Computed values

Task: estimate the PBEsol result for Ca3Pd4Ge4 [Immm].
Answer: ρ 6.82 g/cm³, energy relative to competing phases 44 meV per atom and density of states at the Fermi energy 0.45 per eV per atom

Task: estimate the r²SCAN+rVV10 result for orthorhombic BaZn2As2.
Answer: ρ 6.09 g/cm³, energy relative to competing phases -121 meV per atom and cohesive energy 3.19 eV/atom

Q: What does r2SCAN give for Lu2Fe2Ge2C [C2/m]?
A: The ρ is 9.33 g/cm³, the energy relative to competing phases is -46 meV per atom, the cohesive energy is 5.31 eV/atom and the density of states at the Fermi energy is 0.33 per eV per atom.

Q: What does PBEsol give for Mo2N [I41/amd]?
A: The ρ is 9.68 g/cm³, the energy relative to competing phases is 16 meV per atom and the density of states at the Fermi energy is 0.75 per eV per atom.
Measurements on it find a density of 9.3 g/cm³ (β, tetragonal).

Q: What does r2SCAN give for Li2Ag4In3 [C2/m]?
A: The ρ is 7.82 g/cm³, the energy relative to competing phases is 25 meV per atom, the cohesive energy is 2.61 eV/atom and the density of states at the Fermi energy is 0.25 per eV per atom.

Q: What does r2SCAN give for Sc6SeS3 [P21/m]?
A: The ρ is 3.76 g/cm³, the energy relative to competing phases is 65 meV per atom, the cohesive energy is 5.15 eV/atom and the density of states at the Fermi energy is 0.47 per eV per atom.

Q: What does r²SCAN+rVV10 give for D024 HfPd3?
A: The ρ is 13.26 g/cm³, the energy relative to competing phases is -125 meV per atom, the cohesive energy is 5.90 eV/atom and the density of states at the Fermi energy is 0.15 per eV per atom.

Q: What does r²SCAN+rVV10 give for GdRhZn [Pnma]?
A: The ρ is 9.65 g/cm³, the energy relative to competing phases is -28 meV per atom, the cohesive energy is 4.63 eV/atom and the density of states at the Fermi energy is 0.46 per eV per atom.

Q: What does r2SCAN give for Ta2CoB2 [Immm]?
A: The ρ is 13.43 g/cm³, the energy relative to competing phases is 29 meV per atom, the cohesive energy is 7.30 eV/atom and the density of states at the Fermi energy is 0.38 per eV per atom.

Q: What does PBEsol give for Y2V2O7 [I-4m2]?
A: The ρ is 5.24 g/cm³, the energy relative to competing phases is 40 meV per atom and the density of states at the Fermi energy is 0.27 per eV per atom.

Task: estimate the r²SCAN+rVV10 result for Zn2GaO2N [Cmc21].
Answer: ρ 5.88 g/cm³, energy relative to competing phases 18 meV per atom and cohesive energy 4.15 eV/atom

Task: estimate the r2SCAN result for Ca2ZnO3 [Cmc21].
Answer: ρ 3.65 g/cm³, energy relative to competing phases 99 meV per atom and cohesive energy 4.94 eV/atom

Q: What does r2SCAN give for CrB-type niobium monoboride?
A: The ρ is 7.54 g/cm³, the cohesive energy is 7.14 eV/atom and the density of states at the Fermi energy is 0.233 per eV per atom.
In the lab, it shows a density of 7.5 g/cm³ (theoretical (X-ray) density).

Task: estimate the r2SCAN result for Ti3Ni4Zn [R-3m].
Answer: ρ 7.13 g/cm³, energy relative to competing phases 30 meV per atom, cohesive energy 4.65 eV/atom and density of states at the Fermi energy 0.81 per eV per atom

Q: What does r²SCAN+U give for La2FeAlO6 [R-3]?
A: The ρ is 6.55 g/cm³ and the energy relative to competing phases is 21 meV per atom.

Task: estimate the r²SCAN+rVV10 result for KPb15Se16 [Im-3m].
Answer: ρ 7.92 g/cm³, energy relative to competing phases 9 meV per atom, cohesive energy 3.52 eV/atom and density of states at the Fermi energy 0.31 per eV per atom

Q: What does r²SCAN+rVV10 give for stannite copper cadmium tin sulfide [I-42m]?
A: The ρ is 4.83 g/cm³, the energy relative to competing phases is 7 meV per atom and the cohesive energy is 3.70 eV/atom.
In experiments on Cu2CdSnS4 (I-42m), the density is 4.778 g/cm³ (stannite, 300 K, X-ray).

Q: What does r2SCAN give for Y2CTe [P63/mmc]?
A: The ρ is 5.86 g/cm³, the energy relative to competing phases is -33 meV per atom, the cohesive energy is 5.63 eV/atom and the density of states at the Fermi energy is 0.09 per eV per atom.

Q: What does r2SCAN give for U8Al23 [P4/mmm] (spin-unpolarized)?
A: The ρ is 7.01 g/cm³, the cohesive energy is 4.08 eV/atom and the density of states at the Fermi energy is 1.759 per eV per atom.

Q: What does r2SCAN give for Ba3Ni2O6 [I4/mmm]?
A: The ρ is 6.32 g/cm³, the energy relative to competing phases is 94 meV per atom, the cohesive energy is 5.00 eV/atom and the density of states at the Fermi energy is 0.35 per eV per atom.

Q: What does r2SCAN give for Ti3S [Cmcm] (spin-unpolarized)?
A: The ρ is 4.86 g/cm³, the cohesive energy is 5.17 eV/atom and the density of states at the Fermi energy is 0.639 per eV per atom.

Q: What does r²SCAN0 give for Ba11Sr4CdO16 [I4/mmm]?
A: The ρ is 5.92 g/cm³ and the energy relative to competing phases is 62 meV per atom.

Q: What does PBEsol give for Hf4AuC2N [R-3m]?
A: The ρ is 14.16 g/cm³, the energy relative to competing phases is 35 meV per atom and the density of states at the Fermi energy is 0.43 per eV per atom.

Task: estimate the r²SCAN+rVV10 result for Nb3Te2 [I4/mmm].
Answer: ρ 7.86 g/cm³, cohesive energy 5.48 eV/atom and density of states at the Fermi energy 0.509 per eV per atom

Task: estimate the r2SCAN result for Ti3TaC2 [R-3m].
Answer: ρ 7.22 g/cm³, energy relative to competing phases 62 meV per atom, cohesive energy 6.90 eV/atom and density of states at the Fermi energy 0.73 per eV per atom

Task: estimate the r2SCAN result for ScHfN2 [R-3m].
Answer: ρ 9.10 g/cm³, cohesive energy 7.10 eV/atom and density of states at the Fermi energy 0.22 per eV per atom

Task: estimate the r²SCAN+U+rVV10 result for Mg3BeCr8F48 [P-1].
Answer: ρ 3.39 g/cm³ and energy relative to competing phases 19 meV per atom

Task: estimate the r²SCAN+rVV10 result for CaLa2Se4 [I-42d].
Answer: ρ 5.74 g/cm³, energy relative to competing phases 7 meV per atom and cohesive energy 5.40 eV/atom

Q: What does r²SCAN+rVV10 give for yttrium(III) telluride [Fddd]?
A: The ρ is 5.38 g/cm³, the energy relative to competing phases is -86 meV per atom and the cohesive energy is 4.92 eV/atom.

Q: What does r²SCAN+rVV10 give for Ba5Co5O14 [P-3m1]?
A: The ρ is 6.21 g/cm³, the energy relative to competing phases is -2 meV per atom and the cohesive energy is 5.30 eV/atom.

Task: estimate the r2SCAN result for wurtz-kesterite Li2ZnSnS4.
Answer: ρ 3.16 g/cm³, energy relative to competing phases -18 meV per atom and cohesive energy 3.52 eV/atom
Experiment gives Li2ZnSnS4 (phase not stated) a density of 3.173 g/cm³ (calculated from X-ray cell).

Q: What does r2SCAN give for Y3InO [Pm-3m]?
A: The ρ is 6.08 g/cm³, the energy relative to competing phases is 15 meV per atom, the cohesive energy is 5.09 eV/atom and the density of states at the Fermi energy is 0.58 per eV per atom.